First-principles data

With transition-state theory on HSE06-D3(BJ)//r²SCAN+rVV10, we obtain for the reaction O-H* + Ru(tmm)(CO)3 → O-Ru(CO)3(tmm·H)* (Ru(tmm)(CO)3 = tricarbonyl(trimethylenemethane)ruthenium) at a full inhibitor layer of butanoic acid (bound by nPrCOOH + OH* → C4H7O2* + H2O; 3.4 per nm²) on a-SiO$_2$ slab with 4.1 surface OH per nm² (1.45 nm² cell, gas at 10 Pa) (remark: not checked against measurements; an unconfirmed saddle; one patch of a glass that a learned potential made; the slab has a lower form; with estimated vibrations) a common logarithm of the forward reaction rate coefficient (per second, from the adsorbed state) at 250 °C of -6.8.